Computed values

Crystal, Symmetry, Case, Method, Remark, Result
SrRhNi, Imma, in the CaRhNi lattice, r²SCAN+rVV10, -, calculated energy band gap 0.00 eV
ScSbO4, C2/m, -, r²SCAN, -, cell length a 13.05 Å; lattice parameter b 3.918 Å; lattice parameter c 6.744 Å; density 4.656 g/cm3; mean nearest-neighbour distance 1.943 Å; conventional-cell β 107.4 degrees
Al5P2Sb3, R3m, -, DFT-LDA, doubtful: the gap is so narrow that the bands may be inverted, m_h* (harmonic average over directions) 0.217 mₑ
Li2ClI, I-42d, -, PBE0, -, calculated energy band gap 6.20 eV
Ag2CaGeCl6, R3, -, HSE, -, conduction-band effective mass 1.81 mₑ
CaCuAl6, P4/mmm, -, r²SCAN, -, ab-plane electron-phonon resistivity at 300 K 10.14 μΩ·cm; phonon-limited electrical resistivity ρ_c at 300 K 17.55 μΩ·cm; electron-phonon coupling parameter 0.218; electronic mean free path ℓ at 300 K 20.49 nm
HfSc3Ni2, Fmm2, -, HSE, -, volume 18.9 Å³ per atom
YAuO2, P6_3/mmc, -, r²SCAN, -, lowest ω_opt(Γ) (< 0 if imaginary) 26.32 cm^-1; average high-frequency dielectric constant 5.118; directionally averaged long-wavelength refractive index 2.262; Δn (n_e − n_o) -0.105
Te2Se, P6_3mc, [1-100] axis strained uniaxially by +2%, evGW0@PBEsol, -, calculated energy band gap 0.56 eV
HgZn4Se2Te3, R3m, -, HSE, -, calculated lowest direct bandgap 0.640 eV
La2CoSn, R3m, -, BEEF-vdW, -, ΔH_f -0.27 eV atom⁻¹
Cd5ZnSe2Te4, P3m1, -, GGA-PBEsol, -, lowest ω_opt(Γ) (< 0 if imaginary) 19.14 cm^-1
MgAu3B, Amm2, -, MACE-MPA-0 (machine-learned potential), -, ΔH_f 0.05 eV atom⁻¹
MgZn3SeTe2S, Pm, -, HSE, -, conduction-band effective mass 0.16 mₑ
CaMg2As2O8, P-3, -, GGA-PBEsol, -, volume 14.6 Å³ per atom
SnSi3C2Ge2, Pmm2, -, HSE, -, ΔH_f 0.44 eV atom⁻¹
trimanganese silicide, Pm-3n, -, GGA-PBEsol, -, bulk elastic modulus 270 GPa
Cd3HgSb4As4, R3m, +1.5% biaxial strain in the (0001) plane, r²SCAN+D3(BJ)+SOC, -, density of states within about 0.4 eV of the Fermi energy 0.377 states/eV per atom; average in-plane stress (σ_xx + σ_yy)/2 (tensile > 0) 1.212 GPa
MgMo2Pt3, P4/mmm, -, optB88-vdW, "doubtful: the average over energy may be far from the value at the Fermi level itself, and can even change the other way", density of states within about 0.2 eV of the Fermi energy 0.715 states/eV per atom
TaNbO2I6, Cm, -, r²SCAN+D3(BJ)-ATM, -, calculated energy band gap 0.93 eV
SiGeO4, P1, +0.5% (100) biaxial strain, r²SCAN, -, maximum first-shell Ge–neighbour separation r_max 1.745 Å; strain along the (100) plane normal -0.100 %
GaB2Sb3, Imm2, -, MS-PBEl, -, volume 21.5 Å³ per atom
SiSSe, C2/m, -1.5% biaxial strain in the (001) plane, rVV10, -, volume 25.7 Å³ per atom
CdZnO2, I4_1/amd, -, r²SCAN, -, ΔH_f -1.36 eV atom⁻¹
CsZnInBr2Cl4, C2, -, GGA-PBEsol, -, volume 32.5 Å³ per atom
LiFeF4, Cmmm, "uniaxial strain ∥ [100]: +1.6%, transverse dimensions constant", GGA-PBEsol, -, magnetic moment per atom 0.00 Bohr magnetons per atom
Hg3S2Se, Imm2, -, GGA-PBEsol, -, volume 26.5 Å³ per atom
LiTlCl2, Cmcm, -, sX-LDA, -, calculated lowest direct bandgap 4.178 eV
SnCSi, P3m1, -, r²SCAN, -, volume 17.6 Å³ per atom
Al5As4Sb, I-4, -, GFN1-xTB (tight binding), -, elastic modulus C44 36.08 GPa; Hill-averaged Poisson ratio 0.331; Vickers hardness (empirical model) 3.925 GPa; longitudinal sound speed in the polycrystalline material 4.985 km/s; polycrystalline transverse sound velocity 2.507 km/s; θ_D from the mean sound velocity 297.2 K
NiPd3Co4, C222, -, PET-OMat-S (machine-learned potential), -, volume 12.7 Å³ per atom
TaMoCo2, Cmmm, -, MACE-MPA-0 (machine-learned potential), -, ΔH_f -0.03 eV atom⁻¹